DFT results

| compound | symmetry | case | functional | result |
|---|---|---|---|---|
| RbSrCl3 (0001) | R-3, no. 148 | - | r2SCAN | semi-local DFT electron affinity (EA) 0.74 eV; semi-local DFT ionization potential (IP) 6.67 eV |
| Li2BaSrH6 | P4/mmm, no. 123 | - | HSE06 | calculated electronic band gap 2.96 eV |
| SrAl4 | I4/mmm, no. 139 | - | r2SCAN+rVV10 | average volume per atom 22.1 Å^3/atom |
| Mg8Ga16Si8SbAs31 | Cm | (010) surface | r2SCAN | surface energy per unit area 0.71 J m-2 |